Simulation summary

According to PBE, the (100) surface of WPt3 (I4/mmm) (7.8 Å film) has a mean distance to the nearest neighbour of 2.649 Å, a distance between the film's outermost nuclei of 5.963 Å and a shortest distance between two atoms of 2.584 Å.
According to rev-vdW-DF2, an atomically thin sheet of Sc2SeTe2 (R-3m, No. 166) (thickness of 2 layers) has a calculated smallest direct gap of 0.931 eV.
At the PBEsol+D3 level, a sulfur substitutional on arsenic (site 2 of 3) in Ga2Al2As3Bi (Pm, No. 6) (substituted fraction x = 1/12) shows a calculated gap between filled and empty levels of 0.000 eV.
According to vdW-DF2, HfN (hafnium nitride) (Immm, No. 71) has a density of states within about 0.4 eV of the Fermi level of 0.297 states/eV per atom.
According to PBE+D3(BJ), an atomically thin sheet of In3Te4 (R-3m, No. 166) (layer count 1) has a density of states within about 0.2 eV of the Fermi level of 0.196 states/eV per atom.
According to PBEsol, an aluminum substitutional on silicon in 3C-silicon carbide (F-43m, No. 216) (substituted fraction x = 1/27) has a substitution energy of 1.85 eV.
According to LAK, BaPbSn2O6 (Pmm2) has a volume of 14.2 Å³ per atom.
At the MACE-MPA-0 (machine-learned potential) level, an atomically thin sheet of PdNb2S3Se3 (Cm, No. 8) (layer count 1) (remark: doubtful: it includes the strain energy of another functional's geometry) shows an energy of formation of -0.76 eV per atom.
According to r2SCAN, a HfTiNi2Sn2(110) slab (Pmn21, No. 31) (3.8-Å-thick slab) has a calculated band gap of 0.22 eV.
According to MACE-MPA-0 (machine-learned potential), Al4GeO8 (C2/m) has a volume of 10.2 Å³ per atom.
At the HSE06@PBE level, a GeSiO4(100) slab (Pmn21, No. 31) (8.4-Å-thick slab) shows a calculated band gap of 2.99 eV.
At the r2SCAN level, a cubic cadmium sulfide(110) slab (F-43m, No. 216) (10.3-Å-thick slab) shows an electron affinity of 4.23 eV. In the lab, CdS (P63mc) shows an electron affinity of 4.5 eV (approximate value).
According to LDA, a neutral N vacancy (site 3 of 8) in SnGe3Si2N8 (Pm) (42-atom cell) (remark: doubtful: the moment doesn't fit the electron count, so bands are partly filled on this k-mesh) has a net spin moment of the cell of 0.551 μB and a largest spin moment on one atom of 0.069 μB.
At the r2SCAN+D3(BJ) level, Ga2SeS (R3m, No. 160) (remark: doubtful: it includes the strain energy of another functional's geometry) shows an energy of formation of -0.73 eV per atom.
According to LDA, a (110) film of In (about 13 Å thick, with Ta for the outermost In) has a work function of 4.96 eV.
At the PBE level, a neutral indium interstitial in In2GaSbAs2 (P3m1, No. 156) (cell size N_atoms = 24) shows a largest shift of a host atom of 2.500 Å.